* Si vacancy on the Mo/Si-terminated (110) surface of C11b MoSi2, bulk-terminated surface: RPBE + transition-state theory with r²SCAN vibrations (remark: the same calculation in r2SCAN missed its lab check on pure metals' adatoms; this ideal face wouldn't be stable in equilibrium; may not be converged with the cell's size) log10 of the mass-transfer surface diffusivity δs·Ds in cm^3/s along [-110] at 100 °C, stoichiometric composition -31.9, log10 of the mass-transfer surface diffusivity δs·Ds in cm^3/s along [-110] at 300 °C, stoichiometric composition -24.4, log10 of the mass-transfer surface diffusivity δs·Ds in cm^3/s along [-110] at 400 °C, stoichiometric composition -22.4